Mg2AuAg (Fm-3m, cubic)
functional: DFT (r2SCAN)
electron-phonon coupling strength λ: 0.276
electron mean free path (EMFP) at 300 K: 22.02 nm

AgAl7 (P2/m, monoclinic)
functional: DFT (r2SCAN)
electron-phonon coupling strength λ: 0.411
electron mean free path (EMFP) at 300 K: 14.81 nm

body-centered cubic Mo, (110)-plane biaxial strain: +0.8%
functional: DFT (PBEsol)
electron-phonon coupling strength λ: 0.433
electron mean free path (EMFP) at 300 K: 12.46 nm
measured: unstrained Mo (bcc, Im-3m): electron–phonon coupling constant = 0.41 (by McMillan's formula, from McMillan equation with mu* = 0.13)

NbZrTa2Si2 (Fmm2, orthorhombic), keeping the HfZrTa2Si2 lattice
functional: DFT (r2SCAN)
electron-phonon coupling strength λ: 0.472
electron mean free path (EMFP) at 300 K: 3.911 nm

Mo4GeSi7 (Pmm2)
functional: DFT (r2SCAN)
electron-phonon coupling strength λ: 0.089
electron mean free path (EMFP) at 300 K: 36.34 nm

A15 Mo3Sn (Pm-3n, cubic)
functional: DFT (PBEsol)
electron-phonon coupling strength λ: 0.445
electron mean free path (EMFP) at 300 K: 5.822 nm

VMo3 (Fm-3m), on the lattice of NbMo3
functional: DFT (r2SCAN)
electron-phonon coupling strength λ: 0.284
electron mean free path (EMFP) at 300 K: 13.71 nm

Ta3Ru (Immm)
functional: DFT (PBEsol)
electron-phonon coupling strength λ: 0.368
electron mean free path (EMFP) at 300 K: 10.22 nm

hcp Cd, -0.75% uniaxial deformation along [11-20]
functional: DFT (r2SCAN)
remark: doubtful: the k-mesh, or the interpolation on it, may be too coarse
electron-phonon coupling strength λ: 0.691
electron mean free path (EMFP) at 300 K: 11.29 nm
measured: unstrained Cd (hcp, P63/mmc): electron–phonon coupling constant = 0.38

TaWNb (Amm2, orthorhombic)
functional: DFT (r2SCAN)
electron-phonon coupling strength λ: 0.641
electron mean free path (EMFP) at 300 K: 6.032 nm

ScAgCuIn (F-43m, cubic)
functional: DFT (r2SCAN)
electron-phonon coupling strength λ: 0.326
electron mean free path (EMFP) at 300 K: 8.683 nm

ordered W0.5Mo1.5Nb (Cmmm, orthorhombic)
functional: DFT (r2SCAN)
electron-phonon coupling strength λ: 0.283
electron mean free path (EMFP) at 300 K: 15.58 nm

W2CoRh (Pmm2, orthorhombic)
functional: DFT (r2SCAN)
electron-phonon coupling strength λ: 0.595
electron mean free path (EMFP) at 300 K: 4.996 nm

Ti6PtAl (Pm-3, cubic)
functional: DFT (PBEsol)
remark: doubtful
electron-phonon coupling strength λ: 0.842
electron mean free path (EMFP) at 300 K: 1.314 nm

IrPt7 (Fm-3m, cubic)
functional: DFT (PBEsol)
electron-phonon coupling strength λ: 0.534
electron mean free path (EMFP) at 300 K: 3.914 nm

Sc6In2O (Fm-3m)
functional: DFT (r2SCAN)
electron-phonon coupling strength λ: 0.483
electron mean free path (EMFP) at 300 K: 2.803 nm